Simulation summary

crystal & space group & functional & worst-axis resistivity scaling figure of merit ρ$_0$ × λ [×10⁻¹⁶ Ω m²] \\
\hline
Ca$_2$Ru$_2$As$_2$N & #12 & r²SCAN & 70.1 \\
BaMg2AgAu & I4mm & r²SCAN & 22.5 \\
TaSe$_3$ & #11 & r2SCAN+rVV10 & 225 \\
Y$_3$Ni$_2$Sn$_4$ & #12 & r²SCAN & 41.4 \\
YMg$_2$Al$_5$ & #139 & r²SCAN & 14.4 \\
La$_3$Pt$_2$Cu$_2$Ge$_4$ & #71 & r²SCAN & 25.7 \\
SrAg7Zn5 & Imm2 & r²SCAN & 13.8 \\
Zr$_2$PtAl$_3$ & #166 & r²SCAN & 55.3 \\
Ag$_5$Zn$_2$Ga$_{12}$ & #12 & r²SCAN & 23.4 \\
Ca$_3$NiAl$_3$Ge$_2$ & #189 & r²SCAN & 30.0 \\
YNiZn$_4$ & #51 & r²SCAN & 29.3 \\
Mg$_4$Pt$_2$In$_3$ & #12 & r²SCAN & 26.2 \\
Cr$_6$RhIr$_5$ & #71 & r²SCAN & 8.75 \\
Sr$_2$Pt$_3$Cu & #166 & r²SCAN & 16.6 \\
Hf2AgZn & P4mm & r²SCAN & 28.9 \\
Ca$_2$Ag$_3$Al$_4$Sn & #115 & r²SCAN & 21.8 \\
TmCoGe$_2$ & #63 & r²SCAN & 40.1 \\
HfZrBi & #107 & r²SCAN & 25.9 \\
SrAu$_5$Sb$_2$ & #71 & r²SCAN & 22.1 \\
Zn$_5$Ga & #123 & r²SCAN & 8.47 \\
SrAg$_3$Ga$_2$ & #12 & r²SCAN & 20.9 \\
Pd$_4$AuAl & #65 & r²SCAN & 17.3 \\
Sc$_4$RhAu$_3$ & #47 & r²SCAN & 10.9 \\
SrYAg$_{10}$ & #47 & r²SCAN & 19.5 \\
Zr$_4$AlSnC$_2$ & #187 & r²SCAN & 30.9 \\
Y$_2$Rh$_5$Zn$_2$In & #127 & r²SCAN & 22.8 \\
Ta$_4$ZnC$_3$ & #194 & r²SCAN & 166 \\
TiV$_6$Mn$_2$ & #12 & r²SCAN & 13.9 \\
Ti3RuRh2 & P4/mmm & r²SCAN & 17.2 \\
La$_6$CoRh$_2$Ir & #146 & r²SCAN & 36.0 \\
Cu$_2$Au$_5$Si & #63 & r²SCAN & 17.2 \\
Nb2RhIr & P4/mmm & r²SCAN & 6.23 \\